First-principles data

crystal, symmetry, case, functional, result
TaNbC2 (001) surface, "P4/nmm, #129", -, r²SCAN, adsorption energy of the undissociated H2O molecule with the r²SCAN meta-GGA -0.61 eV
SrHg3Ti4O12, Im-3, -, "the study of doping limits (r2SCAN, against HSE06's band edges)", EC − EF at the n-type doping limit 1.33 eV
Ta2WN5, "C2/m, #12", -, r²SCAN, formation energy per atom -0.95 eV atom⁻¹
Li2MgAl4Te8, "P-4, #81", -, "derived from HSE06, and from the study of doping limits (r2SCAN+rVV10, against HSE06's band edges)", width of the Fermi-level window between the doping limits 0.31 eV
Tl3CdICl4, "C2/m, #12", -, r2SCAN+rVV10, density 5.89 g/cm3; decomposition energy ΔEd (compound minus competing phases) 53 meV atom⁻¹; cohesive energy Ec 2.82 eV atom⁻¹
LaInTi2Sb2O12, P312, -, r²SCAN, net spin moment 0.00 μB per atom
tri-alpha-PbO2-type ZnTa2O6, -, -, r²SCAN, density 8.49 g/cm3; decomposition energy ΔEd (compound minus competing phases) -17 meV atom⁻¹; cohesive energy Ec 6.62 eV atom⁻¹
Rb6Sn2O3Br4, "P-3m1, #164", Rb vacancy (VRb), "the study of a defect (r2SCAN+rVV10, against HSE06's band edges)", "E_form (mid-gap Fermi level, growth conditions favoring the defect) 0.25 eV"
Al2TeO6, P-31m, -, r²SCAN, Fröhlich polaron coupling constant αe of conduction-band electrons 1.28; large electron polaron binding energy 122.6 meV; electron large-polaron effective mass 0.457 m₀; Fröhlich coupling constant for holes 3.11; hole Fröhlich polaron binding energy E_pol 311.2 meV; high-frequency relative permittivity used in polaron modelling 3.74
TiNb3S6, "Pmma, #51", -, r2SCAN+rVV10, modulus of rigidity (G) 70 GPa; elastic modulus (E) 171 GPa
AgHg2InTe4, I-42m, -, HSE06+D3, calculated bandgap energy 0.58 eV
Bi3SnO7, C2221, (130) surface, r2SCAN+rVV10, surface formation energy 0.78 J/m2